Simulation summary

| Crystal | System | Functional | Remark | (+4/+3) charge transition level above the VBM of amorphous InGa₃Zn₂O₈ [eV] |
|---|---|---|---|---|
| C_O with added H near the a-Al₂O₃/a-InGa₃Zn₂O₈ interface | within non-crystalline InGa₃Zn₂O₈, 1.8 Å from interface no. 1 | r2SCAN | one site in one model; a metastable level in HSE06; the glass itself may hold the carrier; the passivant doesn't stay bonded at the defect; includes a wider rearrangement of the stack; an unsure charge correction; its depth differs with its charge; the same calculation in HSE06 missed its lab check | 1.20 |